{"formula": "trigonal Bi₂SbSe₃", "sg": "P-3m1", "xc": "r²SCAN+rVV10", "√⟨u²⟩ per Cartesian component for Bi at 0 K [Å]": 0.037, "√⟨u²⟩ per Cartesian component for Sb at 0 K [Å]": 0.044, "√⟨u²⟩ per Cartesian component for Se at 0 K [Å]": 0.045}